Calculated properties

Compound	Symmetry	Method	Mean electron effective mass [electron masses]
Cu₂ZrSe₂S	No. 12	DFT (r2SCAN)	0.69
Cm₄Po₃S₄	No. 12	r2SCAN+rVV10	0.32
Rb2Eu2BiSb	P4mm	r2SCAN+rVV10	0.87
LiTlNd₂Mo₄O₁₆	No. 15	DFT (r2SCAN)	14.00
Na2MnTe2	Ibam	r2SCAN+rVV10	1.10
lead indium uranium bromide PbIn₂UBr₈	No. 2	r2SCAN+U	47.00
rubidium nickel sulfide Rb₂NiS₂	No. 71	r2SCAN+rVV10	1.20
Na3SmTm2O6	C2/m	DFT (r2SCAN)	0.44